- ScGeIO6 [P312]: DFT-r2SCAN average volume per atom 13.1 A^3/atom